When V_Hf in monoclinic HfO2 (#14) (charge +1, spin 1/2, about C1 symmetry, nucleus: Hf with 7 O at 2.01 to 2.36 Å, 2.1 Å from the atom with the most spin) is calculated with PBEsol on HSE06 geometries (remark: a lower, rearranged state exists; the state is in doubt; the isotropic part lacks core polarization), the A_iso(¹⁷⁷Hf) is -23.0 MHz and the ¹⁷⁷Hf dipolar HFC A_dip (A∥ = A_iso + 2A_dip) is 1.72 MHz.